DFT results

In5Al3P4Sb4 [R3m], -0.8% biaxial strain in the (0001) plane by mBEEF → calculated band gap 0.00 eV
tetragonal iron(III) antimonate [I4<sub>1</sub>md], non-spin-polarized by SCAN → density of states N(E) averaged over approximately E<sub>F</sub> ± 0.4 eV 0.512 states/eV per atom